DFT results

YNi6Ge4 (#187)
functional: r2SCAN meta-GGA
volume per atom: 13.4 Å³ per atom

Cs4RbPu3O12 (#139)
functional: r2SCAN meta-GGA
volume per atom: 18.0 Å³ per atom